Simulation summary

Calculations on oxygen on W(110) with HSE06 yield an incremental adsorption energy of O from 1/2 to 1 ML coverage of -3.60 eV.